We ran PBEsol on MgYAgCu in F-43m, No. 216 (remark: doubtful: two programs disagree under PBEsol) and found that its bulk resistivity at room temperature is 25.6 μΩ-cm.
We ran r2SCAN on SrPtGa in P6<sub>3</sub>/mmc, No. 194 and found that its bulk resistivity at room temperature is 20.8 μΩ-cm.